Crystal, Space group, Method, Remark, Formation energy referenced to the R3m phases of Ba2IrCu and Ba2IrAu [meV atom⁻¹]
Ba8Ir4Cu3Au, "R3m, #160", LDA, doubtful: it includes the strain energy of another functional's geometry, 0.132